compound & symmetry & theory & remark & result & measured \\
\hline
Cu$_2$LiSbS$_4$ & I$\bar{4}$2m & r2SCAN & - & mean atomic volume 20 Å^3/atom & - \\
Mg$_4$HgSSe$_4$ & R3m & r2SCAN & - & harmonic mean of the directional hole effective masses 0.376 m_0 & - \\
In$_2$O$_3$ & Pbcn & GAM & - & average high-frequency dielectric constant 4.876; orientationally averaged refractive index in the long-wavelength limit 2.208 & In2O3 (Ia-3): electronic permittivity 3.95, refractive index 2.043 (single crystal, at 800 nm) \\
VZrI$_6$ & P$\bar{3}$1m & rVV10 & not the ground state & mean atomic volume 37 Å^3/atom & - \\